| formula | space group | functional | result |
|---|---|---|---|
| Ga₃AlBAs₅ | R3m, No. 160 | DFT-HSE06 | calculated smallest direct gap 0.811 eV |
| Hf₄Ta₄MnRu₇ | P4̄3m, No. 215 | DFT-r2SCAN | energy of formation -0.56 eV/atom |